Calculated properties

Within optB86b-vdW on r2SCAN geometries, Mg solute in hexagonal TiB$_2$ (P6/mmm) (chemical potentials bounded by the elemental phases or spontaneous vacancy formation, competing compounds not considered) (remark: the same calculation in r2SCAN missed its lab check; may not be converged with the cell's size; this route is in doubt) is found to have a Q (V_Ti mechanism, equilibrium, Ti-rich, from the most stable site) of 11.06 eV and an equilibrium E$_a$ for Ti-vacancy-assisted diffusion from the ground-state site, B-rich of 7.77 eV.
Within PBEsol on r2SCAN geometries, Nb solute in hexagonal Ti$_5$Si$_3$ (P6$_3$/mcm) (chemical potentials bounded by the elemental phases or spontaneous vacancy formation, competing compounds not considered) (remark: the same calculation in r2SCAN missed its lab check) is found to have a Q (V_Ti mechanism, equilibrium, Ti-rich, from the most stable site) of 6.05 eV and an equilibrium E$_a$ for Ti-vacancy-assisted diffusion from the ground-state site, Si-rich of 4.71 eV.